Compound  System  Theory  Remark  Result
MoSi₂ thermal ALD with alternating MoO₂Cl₂ and SiH₄ pulses, MoO₂Cl₂ first, on Si-terminated tetragonal MoSi₂(112)  doses: 10 Pa for 2 s then 100 Pa for 10 s, with 5 s purges  a mean-field microkinetic model on rev-vdW-DF2 (worse than guessing on published processes)  this model missed its lab check; some by-products' volatility is assumed; saturation is unsure, as dense layers rebuild the surface; no growth of MoSi2, with solid SiO2 favoured; that may be false, as this functional puts deposition too far uphill; not yet steady  net Mo growth per cycle (100 °C) 0.00 atoms/nm²; net Si growth per cycle (100 °C) 0.010 atoms/nm²; net Mo growth per cycle (200 °C) 0.0059 atoms/nm²; net Si growth per cycle (200 °C) 0.012 atoms/nm²
Se-site F in free-standing 2H-MoSe₂ single layer  -  rev-vdW-DF2  not checked against measurements  formation energy when neutral (from F2 gas and solid Se) -0.67 eV
*MoF₂ → *MoF + *F on Mo(110) predosed with carbon to 10.7 atoms nm⁻²  1.12 nm² cell  rev-vdW-DF2  the layer has a lower arrangement that the search missed; the surface itself rearranges; the layer rearranges into a higher form than its reference, and a lower one may exist; may include a further rebuilding of the surface; the saddle is mainly another motion than the bond's breaking  Mo-F distance in the transition state (breaking bond) 3.21 Å; magnitude of the transition state's imaginary frequency (rigid slab) 76 cm-1; net Bader charge on the adsorbate in the transition state -0.07 e; zero-point correction to the forward barrier 0.00 eV
rock-salt TiN(001) / hcp Ru(0001) junction  listed from the bottom up, matched at 11:16 surface cells, strained by up to 1.5%, each crystal's close-packed rows turned from the last one's by 4°  PBEsol + Landauer transport  the same calculation in r2SCAN missed its lab check on sharp joins of pure metals; an idealized interface; a lower structure may exist  specific resistance 1.03 fΩ m²; mean electron reflection probability (incident from the lower TiN) 49.5 %; mean electron reflection probability (incident from the upper Ru) 66.5 %; Landauer conductance per area 0.5646 ×10¹⁵ S/m²
vapor-phase Mn(OH)(CO)₃ splitting into neutral Mn(CO)₃ and OH fragments  -  ωB97M-V//ωB97X-D3(BJ)  not checked against measurements; the double hybrid and the other functionals disagree  bond dissociation energy at 0 K 4.18 eV
SiGe:N (F-43m, N_N = 3.7×10²⁰ cm⁻³, 1.56% of Si sites)  ordered alloy, periodic array of neutral dopants, at the undoped r2SCAN lattice, no spin-orbit coupling  TASK on r²SCAN geometries  not checked against measurements  dopant scattering potential for electrons (rms matrix element times cell volume, between states 0.57 Å⁻¹ apart and 0.04 eV from the band edge) 160 eV Å³
rutile TiO₂  As-for-Ti substitution, with the pure elements as reservoirs  rev-vdW-DF2 with HSE06 band edges  not checked against measurements  formation energy with Fermi level in mid gap 5.65 eV; most stable charge with Fermi level in mid gap 1 e
gas-phase dissociation HfF4(NHMe2)⁺ (in loosely held pieces) → HfF4⁺ + HNMe2  -  ωB97M-V//ωB97X-D3(BJ)  not checked against measurements  dissociation energy at 0 K 6.23 eV
the gas-phase dissociative electron attachment e⁻ + B(SiH3) → B + SiH3⁻  -  PBE0-D3(BJ)//ωB97X-D3(BJ)  not checked against measurements; a structure keeps a stray imaginary mode  thermochemical threshold energy at 0 K 1.15 eV
an O vacancy near the interface of amorphous Al2O3 on amorphous InGa3Zn2O8  0.3 Å into the amorphous InGa3Zn2O8 from interface 1, total charge +1, reaction: H in the O vacancy → the vacancy + H on a nearby anion  r²SCAN + transition-state theory with a kT/h prefactor  one path at one site in one model; not checked against measurements  log10 of the zero-point-corrected forward rate per second (at 125 °C) -7.1; log10 of the zero-point-corrected forward rate per second (at 400 °C) 1.3; log10 of the zero-point-corrected reverse rate per second (at 125 °C) -6.9; log10 of the zero-point-corrected reverse rate per second (at 400 °C) 1.4
monoclinic ZrO₂(1̄11), hydroxylated (4.5 bridging OH per nm²)  reaction O-H* + Ru(EtCp)2 → O-Ru(EtCp)* + EtCpH (Ru(EtCp)2 = bis(ethylcyclopentadienyl)ruthenium) at a full inhibitor layer of bis(dimethylamino)dimethylsilane (bound by SiMe2(NMe2)2 + H* → SiC4H12N* + C2H7N; 2.3 per nm²), less one molecule per cell,, 1.33 nm² cell  r²SCAN+rVV10  -  Bader charge of the reacting O atom at the transition state -1.20 e; Bader charge of the reacting H atom at the transition state 0.40 e; Bader charge of the reacting Ru atom at the transition state 0.79 e; Bader charge of the reacting C atom at the transition state -0.21 e
(101)-oriented α-cristobalite SiO₂ with a single-silanol surface concentration of 4.9 × 10¹⁴ cm⁻²  C atom (in C7H11NZr; bonded to 3 H and N; one of 2 alike) of the adsorbed product of the step O-Zr(C5H5)(NMe2)2* + H → O-Zr(C5H5)(NMe2)* + HNMe2 (earlier: ZrCp(NMe2)3 binds at O-H and loses NMe2 as HNMe2), coverage 0.61 per nm²  r²SCAN+rVV10  the product may have lower forms  shortest bond length C-H 1.09 Å; longest bond length C-H 1.10 Å; bond length C-N 1.46 Å; height above the adsorbate-free surface's top heavy atom 1.4 Å